thortveitite-type scandium pyrogermanate (C2/m) by HSE06 => calculated widest gap near the Fermi level 6.334 eV, calculated gap between filled and empty levels 6.334 eV